formula  space group  method  E_above_hull [meV per atom]  energy of cohesion [eV/atom]  mass per unit volume [g cm⁻³]  measured
Na$_{3}$Ca$_{3}$AlP$_{4}$  P6$_{3}$mc  r2SCAN  0.0  3.45  2.21  Na3Ca3AlP4 (phase not stated): density 2.21 g/cm³ (200 K, hexagonal, X-ray density)